First-principles data

At the r2SCAN meta-GGA level, Sr2SnN2 (space group Cmce) (at 600 K) (remark: metallic, and in good metals electrons carry most of the heat; the lattice part leaves out scattering by electrons, so may be too high) shows a κ_lat (a axis) of 2.2 W/(m·K), a lattice thermal conductivity along [010] of 1.9 W/(m·K) and a lattice part of the thermal conductivity along c of 1.5 W/(m·K).

According to r2SCAN+U, MnInGaO4 (space group Imma) (at 300 K) has a lattice heat conductivity of 19 W/(m·K), a κ_lat without phonon-isotope scattering of 19 W/(m·K), a lattice thermal conductivity κ_L for 100 nm grains of 8.0 W/(m·K), a lattice thermal diffusivity α_L of 6.9 mm²/s, a C_V of 2.78 MJ/(m³ K) and a heat-capacity-weighted anharmonic phonon linewidth as a percentage of frequency of 1.6.